Computed values

Formula & Symmetry & Case & Theory & Result & lab value \\
\hline
TaSiC2 & Pmm2 & - & r²SCAN & density of states within about 0.2 eV of the Fermi level 0.312 states/eV per atom & - \\
Ru$_{2}$LaNaO$_{6}$ & Amm2 & biaxially strained by +3% in the (001) plane & GGA-PBEsol & density of states within about 0.2 eV of the Fermi level 0.635 states/eV per atom; spin polarisation near the Fermi level -5.91 %; largest spin moment on one atom 0.323 μB & - \\
Co$_{2}$FeSi$_{6}$ & P$\bar{3}$m1 & +1% uniaxial deformation along [0001] & GGA-PBEsol & density of states within about 0.2 eV of the Fermi level 0.521 states/eV per atom; energy relative to the unstrained cell 0.655 meV/atom; uniaxial stress, positive in tension 1.746 GPa & - \\
hexagonal close-packed Tl & - & - & revPBE & density of states within about 0.2 eV of the Fermi level 0.502 states/eV per atom; mean Fermi velocity 9.850 10⁵ m/s; shear modulus (Hill average) 4.66 GPa; Young's modulus (Hill average) 13.02 GPa; elastic constant C11 24.12 GPa; elastic constant C12 19.94 GPa & shear modulus 2.66 GPa, Young's modulus 7.94 GPa (293 K, annealed), C11 40.8 GPa (single crystal, 300 K), C12 36.6 GPa (α-Tl, hcp) \\
HfTiGe2Si2 & F222 & +1.2% biaxial strain in the (001) plane & r²SCAN & density of states within about 0.2 eV of the Fermi level 0.330 states/eV per atom; energy relative to the unstrained cell 3.474 meV/atom; mean in-plane stress, positive in tension 2.824 GPa & - \\
NiRe$_{5}$ & Cmmm & at 7.5 GPa & SCAN & density of states within about 0.2 eV of the Fermi level 0.693 states/eV per atom & - \\
CuSn3O4 & P4mm & - & DFT-LDA & density of states within about 0.2 eV of the Fermi level 0.226 states/eV per atom & - \\
Sn$_{2}$TiSe$_{6}$ & C2/m & - & DFT-LDA & density of states within about 0.2 eV of the Fermi level 0.315 states/eV per atom & - \\
PtNi3Si4 & Pm & - & revPBE & density of states within about 0.2 eV of the Fermi level 0.294 states/eV per atom & - \\
NbHf$_{2}$N$_{3}$ & I4/mmm & - & r²SCAN & density of states within about 0.2 eV of the Fermi level 0.304 states/eV per atom & - \\
ZrTi2VC4 & Pmmm & - & PBE+SOC & density of states within about 0.2 eV of the Fermi level 0.322 states/eV per atom & - \\
C54-TiSi$_{2}$ & - & biaxially strained by -1% in the (001) plane & r²SCAN & density of states within about 0.2 eV of the Fermi level 0.345 states/eV per atom & - \\